Computed values

| Formula | Symmetry | System | Theory | Remark | Work function [eV] |
|---|---|---|---|---|---|
| Pt1 Rh2 (100) surface | No. 62 | film thickness 10.8 Å | DFT (PBEsol) | - | 4.8 |
| NbPt2 | I4/mmm | (110) surface, 4.8 Å film | r2SCAN meta-GGA | - | 4.7 |
| tetragonal germanium phosphide (110) surface | - | film thickness 10.0 Å | BEEF-vdW | - | 4.5 |
| Co1 Mo2 W2 (010) surface | No. 8 | film thickness 4.7 Å | r2SCAN meta-GGA | - | 3.8 |
| Ag1 Co1 Ru2 (11$\bar{2}$0) surface | No. 156 | film thickness 6.7 Å | r2SCAN meta-GGA | doubtful | 4.4 |
| Ba2 Bi2 Ge1 (010) surface | No. 12 | film thickness 4.6 Å | r2SCAN meta-GGA | - | 3.0 |
| Pt1 Sb1 Yb1 (110) surface | No. 216 | film thickness 9.2 Å | SOGGA | - | 3.6 |
| Ga3 N1 P1 Sb1 (100) surface | No. 44 | film thickness 7.3 Å | r2SCAN+D3(BJ)-ATM | - | 4.5 |
| Ag1 Au1 Sc1 Y1 | - | (110) film, thickness ~10 Å, Zn replacing the outermost Ag atoms | r2SCAN meta-GGA | - | 3.6 |
| Pt3CuAl6 | P3m1 | (11-20) surface, 4.2 Å film | HSE03 | - | 4.7 |
| Ta10Nb | C2/m | (001) surface, 21.3 Å film | r2SCAN meta-GGA | - | 3.7 |
| Ag1 Au1 Ta1 | - | (110) film, thickness ~8 Å, Cd replacing the outermost Ag atoms | MS-PBEl | - | 4.4 |
| Pd3 Ti5 (110) surface | No. 123 | film thickness 8.2 Å | vdW-DF2 | - | 3.7 |
| Au2 Bi1 Mg1 (110) surface | No. 123 | film thickness 9.7 Å | DFT (PBEsol) | - | 4.1 |
| MgGdAg | P-62m | (10-10) surface, 13.2 Å film | r2SCAN meta-GGA | not the ground state | 3.1 |
| Mo1 O6 Ra2 Y1 (110) surface | No. 225 | film thickness 6.0 Å | DFT (PBEsol) | - | 3.1 |